DFT results

a shorted capacitor of polar (Pca21) Hf0.5Zr0.5O2 (001) between Mo(110) electrodes, 8 cation planes thick, ordered alloy, bcc Mo strained to fit the film, abrupt single-domain model, polarization counted from cubic fluorite, with Al in place of all the outermost cations and 1/2 O removed for each outermost cation at its top interface, polarized toward the top interface, planes counted from the interface that the polarization points away from / r2SCAN+rVV10 (remark: not checked against measurements) / layer-averaged cation Bader charge (cation layer 1) 2.44 e / layer-averaged cation Bader charge (cation layer 2) 2.67 e / layer-averaged cation Bader charge (cation layer 3) 2.67 e / layer-averaged cation Bader charge (cation layer 4) 2.67 e / layer-averaged cation Bader charge (cation layer 5) 2.67 e / layer-averaged cation Bader charge (cation layer 6) 2.67 e
zero-bias MIM junction of FE Hf0.5Zr0.5O2(111) (Pca2_1) with Ru(0001) on both sides, 6 cation planes thick, ordered alloy, hcp Ru strained to fit the film, abrupt single-domain model, polarization counted from cubic fluorite, polarized from bottom to top, with one added O atom just above cation plane 1 from the bottom (by its place in the cubic fluorite), one per 45 Å², neutral cell, planes counted from the interface that the polarization points away from / r2SCAN+rVV10 (remark: not checked against measurements; the defect is spread over several sites) / layer-averaged cation Bader charge (cation layer 1) 2.61 e / layer-averaged cation Bader charge (cation layer 2) 2.67 e / layer-averaged cation Bader charge (cation layer 3) 2.67 e / layer-averaged cation Bader charge (cation layer 4) 2.67 e / layer-averaged cation Bader charge (cation layer 5) 2.67 e / layer-averaged cation Bader charge (cation layer 6) 2.53 e